1. monoclinic AlInGaP3 in Pc, 2:2 superlattice: DFT-PBEsol energy of formation -0.38 eV per atom
2. Pt2Pd3 in Immm: DFT-PBEsol volume 14.6 Å³ per atom